Simulation summary

compound, space group, system, theory, remark, result, lab value
Zr2GeAsTe2, P-4m2, -, r2SCAN+D3(BJ), -, volume 21.8 Å³ per atom, -
Ba4TeSeH4, Cmmm, -, r2SCAN meta-GGA, -, formation energy -1.25 eV per atom, -
spinel nickel germanate, -, at p = 12 GPa, rigid-ion Morse (force field), -, volume 9.6 Å³ per atom, -
BaCa2Si6, R-3, -, HSE06 hybrid DFT, -, density of states within about 0.4 eV of the Fermi level 0.127 states/eV per atom, -
SrZn2N2, P-3m1, -, r2SCAN meta-GGA, -, formation energy -0.43 eV per atom, -
TiNb4, R-3m, -, DFT (PBEsol), -, volume 17.3 Å³ per atom, -
KRb3Sr4Bi3As, I4mm, -, Hartree-Fock+SOC, -, calculated band gap 4.84 eV, -
ordered AlP0.4As0.6, C2, -, SevenNet-0 (machine-learned potential), -, volume 22.4 Å³ per atom, -
AlNb2Mo3, Cmmm, -, MACE-MPA-0 (machine-learned potential), without LO-TO splitting, highest zone-center phonon frequency 267 cm⁻¹, -
HfVNi2Ge4, P4mm, fixed HfTiNi2Ge4 cell, DFT (PBEsol), -, net magnetic moment 0.12 μB per atom, -
Sr4PbTeSe4, I4/m, -, r2SCAN meta-GGA, doubtful, mean electron effective mass 0.18 electron masses, -
SrCO3 (strontium carbonate), R3m, "uniaxial strain ∥ [1-100]: +2%, transverse dimensions constant", DFT (PBEsol), -, static dielectric constant 9.3, unstrained SrCO3 (strontianite): static permittivity = 8.85 (at 167 kHz)